According to r2SCAN+rVV10, a free-standing (100) film of 6 cation layers cut from monoclinic (P21/c) ZrO2 (at +3% biaxial strain, bare) (remark: not checked against measurements; the k-mesh can miss a band edge) has an ionisation energy I (mean of top and bottom faces) of 7.59 eV, an E_vac − E_CBM averaged over both faces of 3.72 eV and a computed energy band gap (counting any surface states) of 3.87 eV.
According to PBEsol on r2SCAN geometries, a vacancy on the Si sublattice at the (0001)-plane stacking fault in tantalum disilicide (TaSi2) (P6222) (with a shift of 1/6[2-1-10]) (remark: not checked against measurements) has a segregation energy at the site closest to the fault plane (negative = bound) of 0.096 eV.
According to r2SCAN+rVV10//rev-vdW-DF2, the reaction Ni(CH2CHCH2)(Cp)* → Ni(Cp)* + CH2CHCH2* on Ni/Si-terminated NiSi(111) (remark: the same calculation in rev-vdW-DF2 missed its lab check) has an energy barrier for the surface reaction from the adsorbed initial state of 0.49 eV and a transition-state energy relative to the gas-phase reactant of -1.66 eV.
At the a mean-field microkinetic model on RPBE//rev-vdW-DF2 (worse than guessing on published processes) level, thermal-mode ALD of Al3Ta, step 1 Ta(CH3)3Cl2, step 2 Al(CH3)3, step 3 H2, on the Al-terminated Al3Ta(110) growth surface (doses: 10 Pa for 2 s then 100 Pa for 10 s then 100 Pa for 10 s, with 5 s purges) (remark: this model missed its lab check; growth from the precursor alone may be false; the model has no sink for the precursor's carbon, so any that stays limits growth; saturation is unsure, as dense layers rebuild the surface; the cycles deposit an excess of the co-reactant's metal; the co-reactant alone keeps depositing its own metal) shows a net growth per cycle (GPC) of Al at 400 °C of 9.8 atoms/nm² and a net growth per cycle (GPC) of Ta at 400 °C of 0.00 atoms/nm².
At the rev-vdW-DF2//r2SCAN+rVV10 level, the ligand transfer O* + Htfac → O-H* + tfac* (tfac = trifluoroacetylacetonate), which hands tfac to a top Si atom (originally bonded to 4 O) on a-SiO2 with 1.4 free OH/nm² (1.45 nm² cell) (remark: not checked against measurements; one patch of a glass that a learned potential made; the site is in a strained three-membered ring; the surface is metastable, as it has a lower form) shows an energy barrier from the adsorbed state of 0.75 eV, a relative energy of the transition state, with the separated reactants as zero of 0.22 eV and an overall activation barrier (maximum energy increase from any state to a subsequent one) of 0.75 eV.
At the r2SCAN level, a Ti vacancy in a stack of amorphous HfO2 between TiN(001) electrodes (in the electrode's outer plane at interface 1, at a site bonded to 5 N + 1 O, 8.6×10¹³ per cm²) (remark: one site in one model; only its sign was checked against measurements) shows a change in n-type Schottky barrier height, ΔSBH_n (positive with rising EWF) of 0.15 eV.
According to PBEsol, anatase TiO2 co-doped with 1 Sc and 1 V on Ti sites per 16 formula units (lowest arrangement found, stress-free, space group P1, the ideal anatase cell's axes a ≤ b) (remark: the same calculation in PBEsol on the r2SCAN+rVV10 structure missed its lab check) has an a-axis high-frequency permittivity ε∞ of 6.73, a clamped-ion permittivity along the b axis of 6.57 and a high-frequency dielectric constant along c of 6.22.
At the r2SCAN+rVV10 level, wurtzite-type AlN substituted with calcium on 12.5% of the cation sites and compensating nitrogen vacancies on 4.17% of the nitrogen sites (stress-free, one quasi-random Al42Ca6N46 cell) shows an average effective coordination number of Al of 3.9, a d_mean(Al), bond length of 1.895 Å, an average effective coordination number of Ca of 3.4, a d_mean(Ca), bond length of 2.259 Å, an average effective coordination number of N of 3.7 and a d_mean(N), bond length of 1.904 Å.